Calculated properties

PET-OMat-S (machine-learned potential) run on FeCoGeSi (space group P21), +0.5% biaxial strain in the (001) plane finished: strain energy per atom = 0.536 meV per atom, mean in-plane stress σ_∥ (positive = tensile) = 1.467 GPa
PET-OMAD-S (machine-learned potential) run on TiRuBi (space group P-62m, hexagonal), at 2 gigapascals finished: volume per atom = 18 Å3/atom
LDA run on Cu2PbPAs (space group P4mm) finished: volume per atom = 20 Å3/atom
PBEsol run on NbMo2CN2 (space group P-6m2, hexagonal), (11-20) plane strained biaxially by +1%, remaining dimensions unchanged finished: average nearest-neighbor distance = 2.192 Å, minimum distance from Mo to its nearest neighbors = 2.185 Å, longest Mo–neighbour distance in the first coordination sphere = 2.194 Å